With PBEsol, we obtain for α-GeTe (space group R3m) (-1.5% biaxial strain in the (0001) plane) (remark: doubtful: the gap is so narrow that the bands may be inverted) a m_h* (harmonic average over directions) of 0.117 m_0. In the lab, GeTe (R3m) shows a hole mass of 0.3 m_e (2e+20 carriers per cm³, density-of-states).